crystal	space group	theory	mean electron mass [m_e]
InFeLa2O6	P21/c, no. 14	r2SCAN+U	26.00
Tl3TbEr2Se6	C2/m	r2SCAN+rVV10	0.74
AmCs3Sb2O6	P-3m1, no. 164	DFT (r2SCAN)	3.00
HfCu2Te3	C2/m, no. 12	DFT (r2SCAN)	0.65
RbAmC2O6	C2/c, no. 15	DFT (r2SCAN)	17.00
Ni4BaO8	R-3m, no. 166	r2SCAN+U	3.10
Np2NaCl8	P-1, no. 2	r2SCAN+rVV10	14.00
NaBr11	P-1	r2SCAN+rVV10	0.82
Rb2NiPd2S4	Fmmm	DFT (r2SCAN)	0.97
CaSe2	I4/mcm, no. 140	DFT (r2SCAN)	0.47
Hg2Cs2GeBr4	I4/mmm, no. 139	r2SCAN+rVV10	0.09
PrNdGeI2	P3m1	r2SCAN+rVV10	0.29
ZrAmBa2O6	P4/mmm, no. 123	DFT (r2SCAN)	2.10
Ca4SbAsI2	P2/m, no. 10	r2SCAN+rVV10	0.47
C12H9BrO	Cc, no. 9	r2SCAN+rVV10	2.20
double perovskite GaNaK2F6	-	DFT (r2SCAN)	0.56
BaNa3As2	Immm, no. 71	r2SCAN+rVV10	0.60
LaN3O9	P21/c, no. 14	r2SCAN+rVV10	4.50
C22H32S4	P-1, no. 2	r2SCAN+rVV10	4.90
ordered Mg0.5Zn0.5F2	Pnc2, no. 30	DFT (r2SCAN)	0.52
AlAcSr2O5	I4/mcm, no. 140	DFT (r2SCAN)	1.20
Re2ZnO8	P-3m1, no. 164	r2SCAN+rVV10	4.20
WPbF5	C2/c, no. 15	r2SCAN+U	0.72
Tl2TbHoSe4	P2/m	r2SCAN+rVV10	0.85
NaAcS2	I41/amd	r2SCAN+rVV10	0.72
Sn3NaK3Se8	P4/nbm, no. 125	r2SCAN+rVV10	0.48
C20H16Cd2N10O16	P-1, no. 2	r2SCAN+rVV10	26.00
6H-Ta2Ba4O9	P63/m, no. 176	DFT (r2SCAN)	1.00
Tl2HgSiSe4	I-42m	r2SCAN+rVV10	0.51
Np3Ba2S8	C2/m, no. 12	r2SCAN+rVV10	11.00
ZnPtF5	C2/c	DFT (r2SCAN)	0.92
BaIn2P2	P63/mmc	r2SCAN+rVV10	0.42